Task: estimate the HSE06-D3(BJ)//r2SCAN+rVV10 result for the reaction O-SiMe2(NMe2)* + NH2 → O-SiMe(NMe2)(CH2)* + NH3 (hydrogen abstraction by a radical; following O-H* + SiMe2(NMe2)2 → O-SiMe2(NMe2)* + HNMe2; the grafted Si is bonded to one O of the surface) on low-cristobalite SiO₂(101) with 4.9 single silanol groups per square nanometre (surface cell area 1.63 nm²) (remark: not checked against measurements).
Answer: E_ads before reaction (negative = bound) -0.22 eV, energy change on going from the separated reactants to the separated products -0.28 eV, energy of reaction from isolated reactants to adsorbed products, before any product desorbs -0.42 eV and desorption energy of the volatile product 0.13 eV

Task: estimate the r2SCAN + Boltzmann transport result for O/Rh(111) (fcc Rh) at 14.0 O atoms/nm² after random deposition and annealing (2-sample average, 100 Å² lateral cell) (remark: this method missed its lab check; some of the deposited atoms didn't stay).
Answer: diffuse scattering fraction 1 - p (0 for specular scattering) 0.880 and resistivity increase due to surface scattering times film thickness, per surface, for thick films 4.56 μΩ cm nm

Task: estimate the B2GP-PLYP-D3(BJ)//ωB97X-D3(BJ) result for the gas-phase dissociative ionization e⁻ + AlH2(NHtBu) → AlH(NHtBu) + H⁺ + 2 e⁻ (remark: not checked against measurements).
Answer: thermochemical reaction threshold ΔE(0 K) 17.12 eV

Q: What does rev-vdW-DF2 give for Ni_3 on single-layer WSe₂ (most favorable adsorption geometry found, cluster unreacted with the surface) (remark: the same calculation in r2SCAN+rVV10 missed its lab check; rests on an intact structure that is metastable against reacting with the surface; the flat form isn't level)?
A: The average adatom–adatom binding energy per atom of the cluster, isolated-adatom reference (positive = attractive) is 0.12 eV and the per-atom energy with the bulk metal as zero is 1.97 eV.